Simulation summary

According to r2SCAN, tetragonal SrAuSi3 (#107) has a V/N of 19.4 Å3/atom. According to revPBE+D3, orthorhombic Ba4Ru3O10 (#64) has a V/N of 14.8 Å3/atom.